gaseous RhCp(NCMe), name: (acetonitrile)(cyclopentadienyl)rhodium; ωB97M-V//ωB97X-D3(BJ); electronic energy of the triplet relative to the singlet: 0.37 eV